formula  symmetry  case  theory  mean density of states in a window of roughly ±0.4 eV centred on EF [states/eV per atom]  degree of spin polarisation around EF [%]  total spin magnetic moment of the cell [μ_B]  maximum local spin moment [μ_B]
NbMoSe4  Pmma  point defect Fe_Nb, x_Fe = 25%  rVV10  0.440  11.04  0.651  0.754